DFT results

r2SCAN meta-GGA gives BaSrFeBiO6 [F-43m] (remark: not the ground state) a largest atomic spin magnetic moment of 2.657 μB.

PBE+U gives copper(I) chromite [C2/m] (20 GPa) a total magnetic moment per atom of 0.00 μB per atom.